First-principles data

reduced-density amorphous InGaZnO4 (ρ = 4.75 g cm⁻³), O atom (bonded to 2 In and 2 Ga; 3.10 Å from the defect) at an O vacancy holding one H (charge -1; as H on metal; the missing O was bonded to 3 In; nearest metals In at 1.6 Å, In at 1.9 Å, In at 2.1 Å, Zn at 3.0 Å and Zn at 3.3 Å)
functional: HSE06 on r2SCAN geometries
remark: such values missed their lab check; a learned potential made the glass; it may ionize in a larger cell; metals trap two of the electrons, and in HSE06 such forms are almost never as stable as charge +1
¹⁷O NMR quadrupolar coupling parameter C_Q: -2.46 MHz